Task: estimate the r2SCAN-D4//ωB97X-D3(BJ) result for the gas-phase insertion MoH2Cp2 + SiF2 → MoH(SiHF2)Cp2 (remark: the same calculation in ωB97M-V missed its lab check on activation energies; part of the path wasn't followed, so the barrier may be higher).
Answer: 298 K enthalpy of the transition structure on the singlet PES relative to infinitely separated reactants -4.3 kJ mol⁻¹

Task: estimate the PW6B95-D3(BJ)//ωB97X-D3(BJ) result for the gas-phase reaction of CpNi(η³-C3H5) with AlH3 to give CpNiH and AlH2(CH2CHCH2) (remark: not checked against measurements; part of the path wasn't followed, so the barrier may be higher).
Answer: enthalpy of the activated complex at 298 K relative to the separated-reactant asymptote (triplet route, elementary step 1 of 2) -57.5 kJ mol⁻¹

Q: What does r2SCAN-D4//ωB97X-D3(BJ) give for the gas-phase silylation Ir(CH2CHCHCH2)Cp + SiH4 → Ir(CH2CHCHCH2)(SiH3) + CpH (remark: not checked against measurements)?
A: The relative enthalpy ΔH of the singlet TS in step 1 of 2 at 298 K (separated reactants as zero) is 98.6 kJ mol⁻¹.

Q: What does r2SCAN-D4//ωB97X-D3(BJ) give for the gas-phase silylation Ru(EtCp)2 + SiH4 → Ru(EtCp)(SiH3) + EtCpH (EtCpH: 1-ethylcyclopentadiene) (remark: not checked against measurements)?
A: The relative enthalpy ΔH of the singlet TS in step 2 of 2 at 298 K (separated reactants as zero) is 131.6 kJ mol⁻¹.

Q: What does r2SCAN-D4//ωB97X-D3(BJ) give for the gas-phase reaction Al(CH3CH(CH3)O)(CH3)2 + Si(OH)3(Si(OH)3) → Al(Si(OH)3)(CH3)2 + Si(OH)3(OCH(CH3)2) (second reactant: a molecular model of an oxygen vacancy, which is an Si-Si bond; surface modeled: silica) (remark: not checked against measurements; another of the model's groups binds in the highest saddle, which may lie too low)?
A: The relative enthalpy ΔH of the singlet TS in step 1 of 2 at 298 K (separated reactants as zero) is -34.0 kJ mol⁻¹.

Task: estimate the ωB97M-V//ωB97X-D3(BJ) result for the gas-phase ligand exchange Ru(Me-amd)2(CO)2 + BH3 → RuH(Me-amd)(CO)2 + BH2N(C(CH3)(NCH3))(CH3) (Me-amd: N,N'-dimethylacetamidinate) (remark: not checked against measurements).
Answer: relative enthalpy ΔH of the singlet TS in step 1 of 2 at 298 K (separated reactants as zero) -85.0 kJ mol⁻¹

Q: What does PBE0-D3(BJ)//ωB97X-D3(BJ) give for the formation of RhH(SiH3)Cl(CO)2 from RhCl(CO)2 and SiH4 by gas-phase oxidative addition (remark: the same calculation in ωB97M-V missed its lab check on activation energies; a lower saddle may exist)?
A: The relative enthalpy ΔH of the singlet TS in step 2 of 2 at 298 K (separated reactants as zero) is -66.7 kJ mol⁻¹.

Q: What does PBE0-D3(BJ)//ωB97X-D3(BJ) give for the gas-phase ligand exchange Ir(acac)(cod) + Si2H6 → IrH(cod) + CH3C(O)CHC(CH3)OSiH2SiH3 (acac: acetylacetonate, cod: 1,5-cyclooctadiene) (remark: not checked against measurements)?
A: The relative enthalpy ΔH of the singlet TS in step 1 of 2 at 298 K (separated reactants as zero) is 8.6 kJ mol⁻¹.

Q: What does r2SCAN-D4//ωB97X-D3(BJ) give for the gas-phase oxidative addition Ru(chd)(CO)2 + HCl → RuH(chd)Cl(CO)2 (chd: 1,3-cyclohexadiene) (remark: the same calculation in ωB97M-V missed its lab check on activation energies; part of the path wasn't followed, so the barrier may be higher; a lower saddle may exist)?
A: The relative enthalpy ΔH of the singlet TS in step 2 of 2 at 298 K (separated reactants as zero) is -30.9 kJ mol⁻¹.

Task: estimate the CCSD(T)//ωB97X-D3(BJ) result for the insertion MoOCl3(g) + SiCl2(g) → MoO(SiCl3)Cl2(g) (remark: the same calculation in ωB97M-V missed its lab check on activation energies; its basis overbinds saddles with such heavy atoms, so the barrier is probably too low).
Answer: transition-state enthalpy at 298 K (relative to the separated reactants, doublet path, step 2 of 2) -129.4 kJ/mol

Task: estimate the ωB97M-V//ωB97X-D3(BJ) result for the gas-phase ligand exchange Rh(C2H4)2(acac) + AlH3 → RhH(C2H4)2 + AlH2(acac) (acac: acetylacetonate) (remark: not checked against measurements).
Answer: relative enthalpy ΔH of the singlet TS in step 2 of 2 at 298 K (separated reactants as zero) -154.9 kJ mol⁻¹

Q: What does PBE0-D3(BJ)//ωB97X-D3(BJ) give for the bimolecular gas-phase exchange HfCl4 + SiH2Cl2 → HfHCl3 + SiHCl3 (remark: not checked against measurements; a lower saddle may exist)?
A: The relative enthalpy ΔH of the singlet TS in step 2 of 2 at 298 K (separated reactants as zero) is 110.0 kJ mol⁻¹.

Q: What does r2SCAN-D4//ωB97X-D3(BJ) give for the gas-phase ligand exchange Ni(CH2CHCH2)Cp + SiH3N(CH3)2 → Ni(N(CH3)2)Cp + SiH3CH2CHCH2 (remark: not checked against measurements; spin-contaminated; part of the path wasn't followed, so the barrier may be higher)?
A: The 298 K enthalpy of the transition structure on the singlet PES relative to infinitely separated reactants is 143.4 kJ mol⁻¹.

Q: What does CCSD(T)//ωB97X-D3(BJ) give for the gas-phase addition pathway from MoOF4 + BH3 to MoH(BH2O)F4 (remark: not checked against measurements; its basis overbinds saddles with such heavy atoms, so the barrier is probably too low)?
A: The relative enthalpy ΔH of the singlet TS in step 2 of 2 at 298 K (separated reactants as zero) is 41.5 kJ mol⁻¹.

Q: What does CCSD(T)//ωB97X-D3(BJ) give for the bimolecular gas-phase exchange Ti(CH3)Cl3 + BH3 → TiHCl3 + BH2CH3 (remark: not checked against measurements; the saddle lies below the separated products; part of the path wasn't followed, so the barrier may be higher; its basis overbinds saddles with such heavy atoms, so the barrier is probably too low)?
A: The 298 K enthalpy of the transition structure on the singlet PES relative to infinitely separated reactants is 6.2 kJ mol⁻¹.

Q: What does PW6B95-D3(BJ)//ωB97X-D3(BJ) give for the gas-phase reaction Al(CH3)3 + Si(OH)3(Si(OH)3) → Al(Si(OH)3)(CH3)2 + Si(OH)3(CH3) (second reactant: a molecular model of an oxygen vacancy, which is an Si-Si bond; surface modeled: silica) (remark: not checked against measurements; another of the model's groups binds in the highest saddle, which may lie too low)?
A: The relative enthalpy ΔH of the singlet TS in step 2 of 2 at 298 K (separated reactants as zero) is 49.0 kJ mol⁻¹.

Q: What does ωB97M-V//ωB97X-D3(BJ) give for the formation of RuH(CH2CHCHCH2)(SiHCl2)(CO)2 from Ru(CH2CHCHCH2)(CO)2 and SiH2Cl2 by gas-phase oxidative addition (remark: this method missed its lab check on activation energies; a far lower saddle may exist)?
A: The relative enthalpy ΔH of the singlet TS in step 2 of 2 at 298 K (separated reactants as zero) is 13.8 kJ mol⁻¹.

Task: estimate the r2SCAN-D4//ωB97X-D3(BJ) result for the gas-phase ligand exchange Pt(acac)2 + SiH2Cl2 → Pt(acac)Cl + SiH2ClOC(CH3)(CHC(CH3)(O)) (acac: acetylacetonate) (remark: not checked against measurements).
Answer: relative enthalpy ΔH of the singlet TS in step 1 of 2 at 298 K (separated reactants as zero) 113.7 kJ mol⁻¹

Task: estimate the r2SCAN-D4//ωB97X-D3(BJ) result for the bimolecular gas-phase exchange IrF6 + Al(CH3)3 → Ir(CH3)F5 + Al(CH3)2F (remark: not checked against measurements; strong spin-orbit coupling is left out).
Answer: transition-state enthalpy at 298 K (relative to the separated reactants, quartet path, step 2 of 2) -152.8 kJ/mol

Q: What does ωB97M-V//ωB97X-D3(BJ) give for the bimolecular gas-phase exchange Rh(CH2CHCH2)3 + Al(C2H5)3 → Rh(CH2CHCH2)2(C2H5) + Al(CH2CHCH2)(C2H5)2 (remark: not checked against measurements; DFT didn't confirm the whole path; part of the path wasn't followed, so the barrier may be higher)?
A: The relative enthalpy ΔH of the singlet TS in step 1 of 2 at 298 K (separated reactants as zero) is 19.6 kJ mol⁻¹.

Task: estimate the CCSD(T)//ωB97X-D3(BJ) result for the bimolecular gas-phase exchange MoOCl4 + AlH(CH3)2 → MoH(O)Cl3 + Al(CH3)2Cl (remark: not checked against measurements; a lower saddle may exist; its basis overbinds saddles with such heavy atoms, so the barrier is probably too low).
Answer: relative enthalpy ΔH of the singlet TS in step 2 of 2 at 298 K (separated reactants as zero) -110.0 kJ mol⁻¹

Q: What does r2SCAN-D4//ωB97X-D3(BJ) give for the gas-phase ligand exchange Pt(acac)2 + Si2H6 → PtH(acac) + CH3C(O)CHC(CH3)OSiH2SiH3 (acac: acetylacetonate) (remark: not checked against measurements)?
A: The relative enthalpy ΔH of the singlet TS in step 1 of 2 at 298 K (separated reactants as zero) is 87.1 kJ mol⁻¹.

Task: estimate the r2SCAN-D4//ωB97X-D3(BJ) result for the gas-phase addition pathway from MoO2Br2 + NH3 to Mo(NH2O)(OH)Br2 (remark: not checked against measurements; part of the path wasn't followed, so the barrier may be higher).
Answer: enthalpy of the activated complex at 298 K relative to the separated-reactant asymptote (triplet route, elementary step 1 of 2) 280.5 kJ mol⁻¹

Task: estimate the PW6B95-D3(BJ)//ωB97X-D3(BJ) result for the gas-phase ligand exchange Pt(CH3)2(cod) + Si2H6 → PtH(CH3)(cod) + CH3SiH2SiH3 (cod: 1,5-cyclooctadiene) (remark: not checked against measurements; part of the path wasn't followed, so the barrier may be higher).
Answer: relative enthalpy ΔH of the singlet TS in step 1 of 2 at 298 K (separated reactants as zero) 51.8 kJ mol⁻¹

Task: estimate the CCSD(T)//ωB97X-D3(BJ) result for the gas-phase addition MoO2F2 + HCHO → Mo(HCOO)(OH)F2 (remark: not checked against measurements; its basis overbinds saddles with such heavy atoms, so the barrier is probably too low).
Answer: enthalpy of the activated complex at 298 K relative to the separated-reactant asymptote (triplet route, elementary step 2 of 2) 293.2 kJ mol⁻¹

Task: estimate the ωB97M-V//ωB97X-D3(BJ) result for the gas-phase protolysis Ru(EtCp)(dmpd) + HI → Ru(EtCp)I + Hdmpd (Hdmpd: 2,4-dimethyl-1,3-pentadiene, dmpd: 2,4-dimethylpentadienyl) (remark: this method missed its lab check on activation energies; a far lower saddle may exist).
Answer: relative enthalpy ΔH of the singlet TS in step 2 of 2 at 298 K (separated reactants as zero) 12.9 kJ mol⁻¹

Q: What does PW6B95-D3(BJ)//ωB97X-D3(BJ) give for the gas-phase silylation reaction Ir(CH2CHCH2)(CO)3 + SiH4 → Ir(SiH3)(CO)3 + CH3CHCH2 (remark: not checked against measurements; part of the path wasn't followed, so the barrier may be higher; one step's saddle wasn't found in DFT)?
A: The relative enthalpy ΔH of the singlet TS in step 2 of 2 at 298 K (separated reactants as zero) is 63.0 kJ mol⁻¹.

Q: What does r2SCAN-D4//ωB97X-D3(BJ) give for the gas-phase reaction HfCpCl3 + Si(NH2)4 → Hf(NH2)Cl3 + Si(NH2)3(cyclo[CHCHCHCHCH]) (second reactant: a molecular model of an amino group; surface modeled: silicon nitride) (remark: not checked against measurements; another of the model's groups binds in the highest saddle, which may lie too low)?
A: The relative enthalpy ΔH of the singlet TS in step 2 of 2 at 298 K (separated reactants as zero) is 73.4 kJ mol⁻¹.

Task: estimate the ωB97M-V//ωB97X-D3(BJ) result for the bimolecular gas-phase exchange Ga(CH3)3 + TiCl4 → Ga(CH3)2Cl + Ti(CH3)Cl3 (remark: not checked against measurements; a lower saddle may exist).
Answer: relative enthalpy ΔH of the singlet TS in step 2 of 2 at 298 K (separated reactants as zero) 2.4 kJ mol⁻¹

Task: estimate the ωB97M-V//ωB97X-D3(BJ) result for the gas-phase reaction NbI5 + N2H4 → Nb(NH2NH)I4 + HI (remark: this method missed its lab check on activation energies).
Answer: relative enthalpy ΔH of the singlet TS in step 2 of 2 at 298 K (separated reactants as zero) -52.9 kJ mol⁻¹

Task: estimate the ωB97M-V//ωB97X-D3(BJ) result for the bimolecular gas-phase exchange IrF6 + BCl3 → IrClF5 + BCl2F (remark: not checked against measurements; strong spin-orbit coupling is left out).
Answer: transition-state enthalpy at 298 K (relative to the separated reactants, quartet path, step 1 of 2) 25.9 kJ/mol

Task: estimate the PBE0-D3(BJ)//ωB97X-D3(BJ) result for the gas-phase addition WOCl4 + BH3 → WH(BH2O)Cl4 (remark: not checked against measurements).
Answer: relative enthalpy ΔH of the singlet TS in step 2 of 2 at 298 K (separated reactants as zero) -23.5 kJ mol⁻¹